{"compound": "zinc aluminate spinel", "system": "+2.4% (001) biaxial strain, out-of-plane dimension fixed", "method": "HSE06@PBE", "calculated band gap Eg [eV]": 5.57}